Simulation summary

formula, space group, system, functional, remark, result
Ca2Zn2SiAl, P-6m2, -, hybrid DFT (HSE06), doubtful: it relaxed to a cell whose proportions differ from the given one's by over 8%, DOS near E_F (about ±0.2 eV) 0.409 states/eV per atom
tetragonal AuPt5, #123, -, DFT (r2SCAN), -, "DOS near E_F (about ±0.2 eV) 1.366 states/eV per atom; orientationally averaged unscreened plasma frequency 6.305 eV; intraband plasma energy for polarisation parallel to the basal plane 6.694 eV; c-axis Drude plasma frequency 5.444 eV; orientation-averaged ρλ product 6.259 10⁻¹⁶ Ω m²; bulk resistivity × MFP, basal plane 5.354 10⁻¹⁶ Ω m²"
rhombohedral La2SbSe, #166, in the unit cell of La2AsSe, DFT (r2SCAN), -, DOS near E_F (about ±0.2 eV) 0.393 states/eV per atom; mean magnitude of the group velocity on the Fermi surface 6.145 10⁵ m/s; orientationally averaged unscreened plasma frequency 3.961 eV; intraband plasma energy for polarisation parallel to the basal plane 3.834 eV; c-axis Drude plasma frequency 4.204 eV; orientation-averaged ρλ product 20.95 10⁻¹⁶ Ω m²
Cu2SnSb2, R-3m, -, HLE17, -, DOS near E_F (about ±0.2 eV) 0.511 states/eV per atom
rock-salt InSe, Fm-3m, "+3% uniaxial strain along [001], other dimensions held", DFT (LDA), -, DOS near E_F (about ±0.2 eV) 0.483 states/eV per atom; mean magnitude of the group velocity on the Fermi surface 8.513 10⁵ m/s; E_strain 5.742 meV/atom; axial stress under uniaxial loading (tensile positive) 2.241 GPa
monoclinic RhV, #10, "(001) biaxial strain, ε_∥ = +2%, ε_⊥ = 0", DFT (LDA), -, DOS near E_F (about ±0.2 eV) 0.767 states/eV per atom; E_strain 20.15 meV/atom; average in-plane stress (tensile positive) 11.35 GPa
hexagonal Pt3Ta4, #191, in the unit cell of Ta4Co3, MS-PBEl, doubtful, DOS near E_F (about ±0.2 eV) 0.436 states/eV per atom
W5Mo, P4/mmm, on the lattice of Nb5Mo, vdW-DF2, -, DOS near E_F (about ±0.2 eV) 0.583 states/eV per atom
tetragonal AlV3, #123, ε_biax = -0.8% in the (100) plane, DFT (r2SCAN), -, DOS near E_F (about ±0.2 eV) 0.708 states/eV per atom; mean magnitude of the group velocity on the Fermi surface 2.879 10⁵ m/s; E_strain 1.562 meV/atom; average in-plane stress (tensile positive) -2.238 GPa
tetragonal Sn2Rh, #140, -, HISS, -, DOS near E_F (about ±0.2 eV) 0.272 states/eV per atom
monoclinic Ti4SiSn, #12, -, WC, -, DOS near E_F (about ±0.2 eV) 0.824 states/eV per atom
L21 AlPd2Zr, -, -, v2-sregTM, -, DOS near E_F (about ±0.2 eV) 0.692 states/eV per atom; mean magnitude of the group velocity on the Fermi surface 3.840 10⁵ m/s
hexagonal Zn2Sc, #191, ε_biax = -3% in the (0001) plane, DFT-PBEsol, -, DOS near E_F (about ±0.2 eV) 0.653 states/eV per atom; mean magnitude of the group velocity on the Fermi surface 4.758 10⁵ m/s; E_strain 21.60 meV/atom; average in-plane stress (tensile positive) -7.072 GPa
tetragonal Zn3ScY2, #123, -, DFT (r2SCAN), -, "DOS near E_F (about ±0.2 eV) 0.869 states/eV per atom; orientationally averaged unscreened plasma frequency 4.074 eV; intraband plasma energy for polarisation parallel to the basal plane 4.329 eV; c-axis Drude plasma frequency 3.511 eV; orientation-averaged ρλ product 12.38 10⁻¹⁶ Ω m²; bulk resistivity × MFP, basal plane 11.23 10⁻¹⁶ Ω m²"
Pt3GeSi2, C222, -, AM05, doubtful, DOS near E_F (about ±0.2 eV) 0.405 states/eV per atom
Zn3Cd, R-3m, -, GAM, doubtful: it relaxed to a cell whose proportions differ from the given one's by over 8%, DOS near E_F (about ±0.2 eV) 0.329 states/eV per atom; mean magnitude of the group velocity on the Fermi surface 12.01 10⁵ m/s